Computed values

## the reaction OCHNCH(O)CO* → OCHNCHCO* + O* on Cu(111)
r2SCAN+rVV10//rev-vdW-DF2 results
remark: not checked against measurements
ΔE_r (each adsorbed species calculated separately): 0.15 eV

## molybdenum (Mo) [#229], (312) facet, non-reconstructed, misoriented from the (211) plane
r2SCAN+rVV10 on rescaled PBEsol geometries results
remark: not checked against measurements
work function Φ: 4.30 eV
observed: Mo (Im-3m): work function = 4.55 eV (zero-temperature intercept of linear fit in T)

## chd adsorbed on Ir(111) precovered with 11.6 F per nm², 1.03 nm² cell, chd: 1,3-cyclohexadiene
rev-vdW-DF2 results
net charge of the adsorbed species by Bader analysis: 0.62 e
Δφ on adsorption: -1.74 eV
largest harmonic frequency of the adsorbed species: 3111 cm^-1

## low-density a-InGaZnO₄ (ρ = 5.53 g/cm³), O atom (bonded to 2 Ga and 1 Zn; 3.80 Å from the defect) at interstitial H (charge +1; as a hydroxyl; nearest metals Ga at 2.4 Å, In at 2.7 Å, Ga at 2.8 Å, Zn at 2.9 Å and Ga at 2.9 Å)
r²SCAN results
remark: such values missed their lab check; a learned potential made the glass
oxygen-17 quadrupolar coupling C_Q: 4.88 MHz
EFG asymmetry parameter η: 0.55

## α-AlF₃(011̄2) with an added AlF₃ monomer, ligand transfer F* + BCl3 → Cl* + BFCl2, which hands Cl to the added Al atom (originally bonded to 5 F), in-plane supercell area: 1.92 nm2
HSE06-D3(BJ)//r2SCAN+rVV10 results
remark: r2SCAN+rVV10 missed its lab check on barriers; a higher saddle may lie on the way; much of the barrier may be the way back from a partly reacted state; the barrier may be largely the molecule's release from another site
activation energy from the adsorbed state: 1.17 eV
energy of the transition state relative to the isolated reactants: 0.20 eV
activation energy of the reverse reaction, measured from the adsorbed products: 0.91 eV
effective barrier including desorption, defined as the largest rise from any state to a later state: 1.17 eV

## HZO (HfZrO₄) [#7], Zr vacancy defect, net spin moment: 1 μB for charge -3, 0 μB for charge -4, metastable defect configuration for charge -4
HSE results
remark: one charge is never the lowest (negative U); the carrier changes its orbital on the way; such barriers missed their lab check, and real ones can be far lower
classical electron capture barrier at charge -3 from the configuration coordinate diagram: 0.71 eV
Marcus barrier for conduction-band electron capture by the -3 charge state: 0.83 eV

## Si(111), with one H on each top Si atom, etch step (*Si)2SiF2 + HF(g) + NH3(g) → (*Si)SiF3 + *SiH + NH3(g) (HF breaking the Si-Si back bond, with NH3 as the proton's relay; once the site has reacted with 1 HF), 1.15 nm² cell
ωB97M-V//r2SCAN+rVV10 results
remark: not checked against measurements
co-adsorption energy of both molecules before reaction (negative if bound): -0.88 eV
ΔE_rxn (separated reactants → separated products): -1.29 eV
reaction energy from the separated reactants to the adsorbed products, before desorption: -1.55 eV
desorption energy (E_des) of the gas-phase product: 0.25 eV

## HNMe2 adsorbed on amorphous HfO2 with 6.7 OH per nm², coverage 0.84 per nm², intact
r2SCAN+rVV10 results
remark: one small patch, and a learned potential made the glass
surface deformation energy: 0.25 eV
adsorbate strain energy (distortion/interaction analysis): 0.02 eV
interaction energy (E_int) of the distorted fragments, adsorbate and surface: -1.63 eV
E_c^nl contribution to E_ads: -0.38 eV

## TiF4 adsorbed on a free monolayer of MoS2, coverage 0.72 per nm², intact
r2SCAN+rVV10 results
shortest bond from adsorbate Ti to surface S: 3.21 Å
largest Ti-F bond length change, adsorbed minus free molecule: 0.007 Å

## intermetallic Hf₄Al₃ [#191], after r2SCAN structural relaxation
r2SCAN + Boltzmann transport with a constant relaxation time results
remark: this method missed its lab check on Hall coefficients for a constant mean free path; the mean Hall coefficient's sign depends on the scattering that is assumed; so anisotropic that a polycrystal's value can lie far from the mean
295 K ordinary Hall coeff. (low field, B along a, − for electrons, + for holes): 3.36 ×10⁻¹⁰ m³/C
low-field ordinary R_H (295 K, H ∥ c): -6.71 ×10⁻¹⁰ m³/C
direction-averaged initial slope dρ_H/dB of the ordinary Hall resistivity at 295 K (negative if electron-like): 0.003 ×10⁻¹⁰ m³/C

## elementary step CH₃N(CH₂)CH₂* → CH₃N(CH)CH₂* + H* at the Al/Rh-terminated (110) surface of RhAl
rev-vdW-DF2 results
C-H bond length in the transition state (breaking bond): 1.76 Å
imaginary frequency of the transition state (magnitude, rigid slab): 755 cm^-1
net QTAIM charge on the adsorbate in the transition state: -1.15 e
zero-point energy correction to the forward activation energy: -0.16 eV

## gas-phase reaction MoOF2 → MoF2 + O
ωB97M-V//PBE0-D3(BJ) results
remark: not checked against measurements
heat of reaction, ΔH, at 298 K: 646.6 kJ mol⁻¹

## *CH₃CH₂CHC → *CH₃CHCHC + *H on Al₃Ti(110) (Al-terminated)
r2SCAN+rVV10//rev-vdW-DF2 results
remark: not checked against measurements
ΔE_r (each adsorbed species calculated separately): 0.31 eV

## SiO₂ on the polar planes of GaN, O atom (bonded to 1 Si at 1.60 Å and 1 Ga at 1.79 Å with an angle of 108°; 2.8 Å into the amorphous SiO2 from the interface at the N face (000-1) of GaN) in a stack
HSE results
remark: one small model of the interface
net charge on O from ground-state IAO population analysis: -0.87 e

## amorphous InGaZnO_x (In/Ga/Zn molar ratio 1/2/1), O atom (bonded to 2 In, 1 Ga and 1 Zn; to 2 In and 1 Ga without the defect; 3.93 Å from the defect) at an O vacancy holding two H (charge +2; as one H on metal and a hydroxyl; the missing O was bonded to 2 In, 1 Ga and 1 Zn; nearest metals Zn at 2.0 Å, Ga at 2.1 Å, In at 2.5 Å, In at 2.9 Å and Ga at 3.2 Å)
r²SCAN results
remark: not checked against measurements; a learned potential made the glass; without the cell's charged background, about 0.2 eV higher per unit of positive charge; with the core hole its sign may differ
initial-state chemical shift of the O 1s binding energy from its mean in the defect-free film: -0.26 eV
initial-state chemical shift of the O 1s XPS binding energy from the same atom's defect-free value: 0.02 eV

## reaction 2 Ta(CH3)3Cl2(g) + 26/7 [AlH(CH3)2]2(g) → Ta2Al(s) + 17/7 Al(CH3)3(g) + 43/14 Al(CH3)2Cl(g) + 13/14 AlH(CH3)Cl(g) + 13/2 CH4(g)
rev-vdW-DF2 results
remark: this method missed its lab check, putting depositions too far uphill
electronic energy of reaction: -4.73 eV
free energy change of the reaction at 200 °C, 1 bar of each gas: -9.04 eV
free energy change of the reaction at 300 °C, 1 bar of each gas: -9.97 eV
free energy change of the reaction at 400 °C, 1 bar of each gas: -10.88 eV